Computed values

compound	space group	system	theory	remark	result
Cl/Si(100)-(2×1) with Cl-Si-Si-Cl dimers	-	etch step (*Si)2(*SiCl)SiCl + HCl(g) → (*Si)2SiCl2 + *SiHCl (HCl breaking the Si-Si dimer bond; biaxially strained by +2%), 1.23 nm² surface cell	RPBE//r2SCAN+rVV10	not checked against measurements	adsorption energy before reaction (negative if bound) 0.04 eV; reaction energy (from the separated reactants to the product) 0.59 eV
unimolecular decomposition of AsOCl(g) to AsCl(g) and O(g)	-	-	ωB97M-V//ωB97X-D3(BJ)	not checked against measurements	bond dissociation energy at 0 K 5.12 eV
clean (111) surface of bixbyite In₂O₃	-	ligand transfer O* + SF4 → O-SF3* + F*, which hands F to a top In atom (originally bonded to 5 O), 1.78 nm² surface cell	HSE06-D3(BJ)//r2SCAN+rVV10	not checked against measurements; other bonds change too; the ligand ends on another atom	reaction energy (from the separated reactants to the product) -2.55 eV
N-Si2Ga dangling bond near the polar Al₀.₂₅Ga₀.₇₅N/Si₃N₄ interfaces	-	1.1 Å into the amorphous Si3N4 from interface 1, the metal face, (0001), of Al0.25Ga0.75N against Si3N4, total charge 0, reaction: N-H + H′2 → N-H′ + HH′	r2SCAN	one path at one site in one model; an end point may not be fully relaxed; the path dips below its start; not checked against measurements	energy of the initial state relative to the neutral passivated site alone and H2 in the gas 1.94 eV
thermal ALD of TiAl on Al-terminated γ-TiAl(110) from Ti(N(CH3)2)2Cl2, then Al(CH3CH(CH2)CH3)3	-	doses: 10 Pa for 2 s then 100 Pa for 10 s, with 5 s purges	a mean-field microkinetic model on RPBE//rev-vdW-DF2 (worse than guessing on published processes)	this model missed its lab check; growth from the precursor alone may be false; the model has no sink for the precursor's carbon, so any that stays limits growth; saturation is unsure, as dense layers rebuild the surface; no growth of TiAl; that may be false, as this functional puts deposition too far uphill	net Al growth per cycle (100 °C) 0.00 atoms/nm²; net Ti growth per cycle (100 °C) 0.00 atoms/nm²; net Al growth per cycle (200 °C) 0.00 atoms/nm²; net Ti growth per cycle (200 °C) 0.00 atoms/nm²; net Al growth per cycle (300 °C) 0.00 atoms/nm²; net Ti growth per cycle (300 °C) 0.00 atoms/nm²
monoclinic ZrO₂ (P21/c) alloyed with Lu and Nb at 6.25% and 6.25% of the metal sites, respectively	-	cell and ions relaxed to zero stress, single Zr₂₈Lu₂Nb₂O₆₄ SQS cell	HSE06	not checked against measurements	theoretical band gap (counting any defect levels) 4.7 eV
an adlayer of N(CH3)2 on Al-terminated Al3Ti(110)	-	1.4 nm² cell	RPBE//rev-vdW-DF2	not checked against measurements; the surface itself rearranges; may be far too high, as forms that rebuild the surface were set aside	mean formation energy per adsorbate (7.1 per nm², against CH4(g), NH3(g) and H2(g)) 3.60 eV
isolated system of one neutral nitrogen atom and one neutral yttrium atom	-	lowest-energy state found, with respect to the isolated atoms	scalar-relativistic Hartree-Fock	not checked against measurements	interaction energy (0.15 Å apart) 9091.7 eV; interaction energy (0.2 Å apart) 5310.4 eV; interaction energy (0.25 Å apart) 3437.3 eV; interaction energy (0.3 Å apart) 2283.3 eV; interaction energy (0.35 Å apart) 1560.7 eV; interaction energy (0.4 Å apart) 1099.8 eV
surface reaction AlH₃I* + Cu* → AlH₂I* + CuH* on the Al-terminated (001) surface of θ-CuAl₂	-	-	harmonic transition-state theory on optB88-vdW//rev-vdW-DF2	the same calculation in rev-vdW-DF2 missed its lab check on barriers	log10 of the backward rate constant in s⁻¹ (300 °C, per site at unit coverages) 11.2
a-InGaZnO (In:Ga:Zn = 2:3:1)	-	O atom (bonded to 2 In, 1 Ga and 1 Zn; 2.75 Å from the defect) at interstitial H (charge -1; as H on metal; nearest metals Ga at 1.6 Å, In at 2.2 Å, Ga at 3.0 Å, Zn at 3.0 Å and Ga at 3.3 Å)	r2SCAN	not checked against measurements; a learned potential made the glass; usually not the lowest form at this charge; includes a lasting rearrangement of the glass; without the cell's charged background, about 0.2 eV higher per unit of positive charge; with the core hole its sign may differ	initial-state O 1s binding-energy shift (relative to its element's mean in the defect-free film) -0.13 eV; initial-state O 1s binding-energy shift (relative to the same atom without the defect) -0.07 eV
a-GaZnO (Ga:Zn = 2:1)	-	O atom (bonded to 3 Ga; 2.53 Å from the defect) at interstitial H (charge -1; as H on metal; nearest metals Ga at 1.7 Å, Ga at 1.8 Å, Ga at 3.2 Å, Ga at 3.3 Å and Ga at 3.6 Å)	HSE06 on r2SCAN geometries	such values missed their lab check; a learned potential made the glass; usually not the lowest form at this charge; includes a lasting rearrangement of the glass	quadrupole coupling C_Q of ¹⁷O 6.23 MHz
La-doped wurtzite GaN with La on 33.3% of cation sites	-	(0001) film, εxx = εyy = +1%, single SQS cell (Ga₃₂La₁₆N₄₈), single ferroelectric domain	r2SCAN	the same calculation in r2SCAN+rVV10 missed its lab check	piezoelectric constant d33,f of a clamped film (along its normal) 5.26 pm/V
SrAu₂In₂	Pnma, No. 62	relaxed using the r2SCAN functional, b the shortest axis and c the longest	LAK	-	ballistic conductance per area (across the (111) plane) 0.414 ×10¹⁵ S/m²
CH₄ on Si-terminated Mo₃Si(110)	-	-	rev-vdW-DF2	-	zero-point energy change on adsorption 0.01 eV; net Bader charge on the adsorbate -0.03 e; work function change on adsorption (one adsorbate per 1.35 nm²) -0.06 eV; highest harmonic wavenumber of the adsorbate 3054 cm-1
Si substituting for Co at the coincidence interface of Si-terminated CoSi2(111) with two sheets of graphene	-	antisite coverage 1 atom per 1.10 nm², 3 surface cells matched to 7, twisted by 10.9°, graphene lattice strained 0.1% and 0.1%	r2SCAN+rVV10	the same calculation in r2SCAN missed its lab check; an idealized interface, with no sites tried inside the graphene	Rice-Wang change in the work of separation per antisite atom (negative if embrittling) (antisite atom on the CoSi2 fracture surface) -0.01 eV; change in the work of separation per area (antisite atom on the CoSi2 fracture surface) 0.00 J/m²
breaking of the silicon-silicon bond in Si(SiH₃)₂(OH)-SiH₃ (a molecular model of silicon) by the F⁻ ion in water	-	4 additional explicit water molecules, 1 M etchant, associative mechanism	ωB97M-V/SMD//B3LYP-D4	this method missed its lab check	Gibbs energy barrier at 25 °C (largest rise from the reactants or any minimum reached first) 64.5 kJ/mol; log10 of the Eyring rate per bond in s⁻¹ (25 °C, 1 mol/L of etchant) 1.5; log10 of the second-order Eyring rate constant per bond in L mol⁻¹ s⁻¹ (25 °C, dilute limit) 1.5
a-InGaZnO (In:Ga:Zn = 5:1:6)	-	O atom (bonded to 1 Ga and 3 Zn at 1.83 to 2.14 Å), quenched structure 1, no defects	r2SCAN	such values missed their lab check; a learned potential made the glass	quadrupole coupling C_Q of ¹⁷O -2.70 MHz; field-gradient asymmetry η 0.70
aqueous [Ag(C6H4N3)(H2O)]	-	linear, singlet, ligand bound by 1 ring N; ligand, in any protonation state: benzotriazole	B3LYP-D4/C-PCM with 12 explicit outer waters	-	mean bond length from Ag to the ligand's ring N 2.090 Å; mean bond length from Ag to water 2.147 Å; number of hydrogen bonds donated to the outer waters 2; number of hydrogen bonds accepted from the outer waters 3
α-quartz SiO₂	P3₂21, No. 154	copper interstitial, net spin moment: 1 μB for charge +2, 0 μB for charge +1, metastable defect configuration for charge +1	HISS	such values missed their lab check	vertical emission energy if radiative (electron capture at charge +2) 5.61 eV; vertical photoionization energy (electron release from charge +1) 8.32 eV; vertical emission energy if radiative (hole capture at charge +1) 0.65 eV; vertical photoionization energy (hole release from charge +2) 3.36 eV
amorphous InGaZnO4 of low density (4.75 g/cm³)	-	O atom (neighbours Ga at 1.84 Å (which has 3 O), Zn at 1.92 Å (4 O), In at 2.08 Å (5 O); 2.85 Å from the defect) at an O vacancy (charge +1; the missing O was bonded to 2 In and 1 Ga; nearest metals In at 1.8 Å, Ga at 2.0 Å, Zn at 3.0 Å, In at 3.1 Å and Ga at 3.4 Å)	HSE06 on r2SCAN geometries	not checked against measurements; a learned potential made the glass; this form is never the stable one in HSE06	isotropic ¹⁷O hyperfine coupling -31.3 MHz; principal ¹⁷O hyperfine value (smallest in size) -19.8 MHz; principal ¹⁷O hyperfine value (middle in size) -20.1 MHz; principal ¹⁷O hyperfine value (largest in size) -53.8 MHz
gas-phase ion-pair formation e⁻ + iPrNH2 → NHiPr⁺ (rearranged) + H⁻ + e⁻	-	parent molecule: isopropylamine	PBE0-D3(BJ)//ωB97X-D3(BJ)	not checked against measurements	thermochemical threshold energy at 0 K 8.35 eV
amorphous In-Ga-Zn oxide (In:Ga:Zn = 2:1:2)	-	Ga atom (bonded to 4 O; 3.94 Å from the defect) at an O vacancy holding one H (charge +1; as H on metal; the missing O was bonded to 2 In and 2 Zn; nearest metals Zn at 1.8 Å, Zn at 1.9 Å, In at 2.2 Å, In at 2.6 Å and Ga at 3.4 Å)	r2SCAN	such values missed their lab check; a learned potential made the glass	quadrupole coupling C_Q of ⁷¹Ga -9.1 MHz; field-gradient asymmetry η 0.60
hydroxyl-covered monoclinic HfO₂(001) with 7.6 bridged OH groups per nm²	-	band of the skeletal bend at Hf bonded to three Cl and three O (mixed with the bend of OH bonded to three Hf; antisymmetric Hf-O stretch of O bonded to three Hf; one mode per cell) at the reacting site after the step O-H* + HfCl4 → O-HfCl3* + HCl, cell area 1.1 nm²	r2SCAN+rVV10	such values missed their lab check in r2SCAN+rVV10; the product may have lower forms; less sure, as it couples to atoms that were held	harmonic wavenumber 556 cm-1
RhSi	P2₁3, No. 198	Si_Rh-V_Rh pair	r2SCAN	this method missed its lab check on diffusion in compounds; a lower path may exist	migration barrier 2.75 eV; activation energy of diffusion, formation plus migration (stoichiometric crystal at 300 °C) 7.74 eV